Computed values

trigonal Ti₂S (P3̄m1, #164) by SevenNet-0 (machine-learned potential) → formation energy from the elements -1.02 eV/atom